aluminum nitride, cerium-for-aluminum substitution, net charge +1 per defect, number density 1 x 10^20/cm^3, scattering by free charge carriers excluded; HSE06 (partly with r2SCAN force constants) + T-matrix and Boltzmann transport (remark: the same calculation in r2SCAN missed its lab check on dopants that give free carriers; the defect's scattering is probably a little low); mode-averaged phonon-defect scattering rate at 2 THz with only the interatomic force constants (IFCs) perturbed: 1.9 ns⁻¹; mode-averaged phonon-defect scattering rate at 3 THz with only the interatomic force constants (IFCs) perturbed: 14 ns⁻¹; mode-averaged phonon-defect scattering rate at 4 THz with only the interatomic force constants (IFCs) perturbed: 110 ns⁻¹; mode-averaged phonon-defect scattering rate at 6 THz with only the interatomic force constants (IFCs) perturbed: 180 ns⁻¹; mode-averaged phonon-defect scattering rate at 8 THz with only the interatomic force constants (IFCs) perturbed: 100 ns⁻¹; mode-averaged phonon-defect scattering rate at 12 THz with only the interatomic force constants (IFCs) perturbed: 45 ns⁻¹
the gas-phase dissociative electron attachment e⁻ + Mo(CO)5(PF3) → Mo(CO)5 + PF3⁻; ωB97M-V//ωB97X-D3(BJ) (remark: not checked against measurements); 0 K thermochemical threshold energy: 1.96 eV
amorphous In-Zn oxide (In:Zn = 5:1), In atom (bonded to 5 O; to 6 O without the defect; 2.45 Å from the defect) at an O vacancy (charge +2; the missing O was bonded to 4 In; nearest metals In at 2.1 Å, In at 2.2 Å, In at 2.4 Å, In at 2.8 Å and In at 3.6 Å); HSE06 on r2SCAN geometries (remark: such values missed their lab check, which had only other elements; a learned potential made the glass); ¹¹⁵In quadrupolar coupling constant C_Q: -228 MHz
hcp Ru(0001) / L12 Ni3Si(111) junction, bottom-to-top order, 13:4 surface-cell match, maximum strain 0.2%, 14° twist between close-packed rows of successive crystals; LAK + Landauer transport (remark: the same calculation in r2SCAN missed its lab check on sharp joins of pure metals; an idealized interface); specific resistance (resistance × area): 3.02 fΩ m²; electron reflection coefficient R (mean), bottom Ru side incidence: 87.4 %; mean backscattering probability for electrons from the upper Ni<sub>3</sub>Si: 40.3 %; area-normalized Landauer conductance: 0.2114 ×10¹⁵ S/m²